Computed values

Task: estimate the HSE12 result for La2NiAs2 [I4/mmm].
Answer: average DOS within approximately ±0.2 eV of the Fermi level 0.104 states/eV per atom

Q: What does PBEsol give for NiCu2Al3 [Cmmm]?
A: The average DOS within approximately ±0.2 eV of the Fermi level is 0.205 states/eV per atom and the product of resistivity and electron mean free path, averaged over directions is 12.17 10⁻¹⁶ Ω m².

Task: estimate the LDA result for In2Al2N3Sb [Pm] (+1.5% (100) biaxial strain).
Answer: average DOS within approximately ±0.2 eV of the Fermi level 0.149 states/eV per atom

Q: What does HSE06 give for Sn4Pb [I4/m] (remark: doubtful)?
A: The average DOS within approximately ±0.2 eV of the Fermi level is 0.409 states/eV per atom.

Q: What does r2SCAN+SOC give for ordered Ga0.25In0.75As [P2/m]?
A: The average DOS within approximately ±0.2 eV of the Fermi level is 0.364 states/eV per atom.

Q: What does LDA give for MoTa3Nb2C3 [P3m1] (remark: doubtful)?
A: The average DOS within approximately ±0.2 eV of the Fermi level is 0.361 states/eV per atom.

Task: estimate the MS1 result for TaMoAu2 [Pmmm] (on the lattice of TaMoIr2).
Answer: average DOS within approximately ±0.2 eV of the Fermi level 0.857 states/eV per atom and average electron speed at the Fermi level 3.792 10⁵ m/s

Q: What does HSE06 give for TiZrTa2Si2 [I4mm]?
A: The average DOS within approximately ±0.2 eV of the Fermi level is 0.363 states/eV per atom, the Hill-averaged shear modulus GH is 66.59 GPa, the modulus of elasticity (Hill average) is 176.3 GPa, the C11 is 211.5 GPa, the C12 is 189.2 GPa and the C13 is 88.15 GPa.

Task: estimate the rSCAN result for NbVAu2 [P4/mmm].
Answer: average DOS within approximately ±0.2 eV of the Fermi level 1.093 states/eV per atom and average electron speed at the Fermi level 3.565 10⁵ m/s

Task: estimate the r2SCAN+rVV10 result for HfTiSi [P4/nmm].
Answer: average DOS within approximately ±0.2 eV of the Fermi level 0.789 states/eV per atom

Q: What does HSE06 give for SrYGa2 [Amm2] (in the SrCaGa2 lattice)?
A: The average DOS within approximately ±0.2 eV of the Fermi level is 0.517 states/eV per atom and the average electron speed at the Fermi level is 4.375 10⁵ m/s.

Task: estimate the r2SCAN+D3(BJ)-ATM result for Ta2NbIr [Ama2].
Answer: average DOS within approximately ±0.2 eV of the Fermi level 0.447 states/eV per atom

Task: estimate the WC result for Ti6N [Cmmm].
Answer: average DOS within approximately ±0.2 eV of the Fermi level 0.802 states/eV per atom

Q: What does BLYP give for Sc3CoPt2 [P4/mmm]?
A: The average DOS within approximately ±0.2 eV of the Fermi level is 0.564 states/eV per atom, the spin polarization near the Fermi level is 2.29 % and the largest atomic spin magnetic moment is 0.871 μ_B.

Task: estimate the LDA result for TaWPd2 [P4mm].
Answer: average DOS within approximately ±0.2 eV of the Fermi level 1.096 states/eV per atom and average electron speed at the Fermi level 2.692 10⁵ m/s

Task: estimate the AM05 result for SrRhF6 [R-3].
Answer: average DOS within approximately ±0.2 eV of the Fermi level 0.954 states/eV per atom, spin polarization near the Fermi level -98.05 % and largest atomic spin magnetic moment 0.692 μ_B